Computed values

## Ge8SSe3Te4 [Pm], +2.4% uniaxial strain along [010], other dimensions held
HSE06@PBE results
calculated direct gap Eg,dir: 0.852 eV

## SnSi2C3 [P3m1], -1% biaxial strain in the (0001) plane
DFT-PBE results
calculated direct gap Eg,dir: 1.793 eV